First-principles data

Compound & Symmetry & Case & Functional & Remark & Result \\
\hline
Fe2Pd3Ni & C2/m & (100) surface, 7.9 Å film & DFT-r2SCAN & - & specific surface energy 1.85 J/m2 \\
SrCaSi & P31m & neutral N interstitial, 27-atom cell, from the pure elements & DFT-PBEsol & - & E_f -1.50 eV \\
(11-20)-oriented CoSi4Ti surface & #166 & 9.0 Å film & DFT (LDA) & - & electron work function 4.65 eV \\
Ge6SSe4Te & #156 & neutral tellurium vacancy, 48-atom cell & DFT-PBEsol & - & calculated E_LUMO − E_HOMO 0.129 eV \\
Se4Sn5 & #14 & neutral selenium vacancy (site 1 of 2), 36-atom cell, Sn-rich & TM & doubtful: it includes the strain energy of another functional's geometry & E_f 0.71 eV \\
C3HfNbTa & #156 & silicon atom occupying a carbon lattice site (site 5 of 6), 1 in 24 & r2SCAN+SOC & - & electronic density of states near the Fermi level (within about 0.4 eV) 0.321 states/eV per atom \\
(010)-oriented Fr2I5Na3 surface & #12 & 7.4 Å film & DFT-HSE06 & - & calculated band gap 3.67 eV \\
O12Sr4TaTi3 & #229 & neutral boron in an interstitial position, 40-atom cell, from the pure elements & DFT-r2SCAN & - & E_f 5.40 eV \\
Al6Co2RhRu3 & #65 & - & SG4 & - & electronic density of states near the Fermi level (within about 0.4 eV) 0.567 states/eV per atom; E_mix (ref. RuCoAl2 and RuRhAl2, both P4/mmm) 7.399 meV atom⁻¹ \\
ordered Sn0.25Ge0.25Si0.5O2 & #81 & - & AM05 & - & calculated largest gap near EF 4.074 eV; calculated E_LUMO − E_HOMO 4.074 eV \\
In6Ga & C2/m & - & OFR2 & - & electronic density of states near the Fermi level (within about 0.4 eV) 0.389 states/eV per atom \\
TiSi2-type Al2Ru & - & antimony atom occupying an aluminum lattice site, 1 in 16 & PBEsol+U & doubtful & total spin moment ms of the cell 0.100 μ_B \\